Simulation summary

With r2SCAN, we obtain for Sc2Ti3Si4 (Pnma) a shear modulus G of 85 GPa and an E of 209 GPa. With r2SCAN, we obtain for LiZn2BS4 (Pmc2_1) a shear modulus G of 38 GPa and an E of 97 GPa. With r2SCAN, we obtain for hexaindium heptasulfide (P2_1/m) a shear modulus G of 22 GPa and an E of 57 GPa. Calculations on CuMn2CrO6 (C2/m) with r²SCAN+U yield a shear modulus G of 34 GPa and an E of 91 GPa. With r2SCAN, we obtain for LaNiAl (P-62m) a shear modulus G of 32 GPa and an E of 84 GPa. With r2SCAN, we obtain for MnTi2O6 (Cmmm) a shear modulus G of 122 GPa and an E of 312 GPa. Calculations on Fe13Ga3 (Amm2) with r2SCAN yield a shear modulus G of 64 GPa and an E of 168 GPa. Calculations on Ho3Pt2 (R-3) with r2SCAN yield a shear modulus G of 13 GPa and an E of 36 GPa.